Simulation summary

Within DFT-PBEsol, Hf<sub>4</sub>O<sub>7</sub>Te (Pmm2) is found to have an average volume per atom of 13.9 Å³ per atom.
Within GFN1-xTB (tight binding), ScB<sub>3</sub>N<sub>4</sub> (Imm2) (at 3 GPa) (remark: doubtful: it relaxed to a cell whose proportions differ from the given one's by over 8%) is found to have an average volume per atom of 7.7 Å³ per atom.
Ga4PAs2Sb (Pm) was studied in PBE+D3, where its average volume per atom equals 24.1 Å³ per atom.
Within DFT-PBE, cesium hexafluoroplatinate(IV) (Cs<sub>2</sub>PtF<sub>6</sub>) (P-3m1) is found to have an average volume per atom of 20.4 Å³ per atom.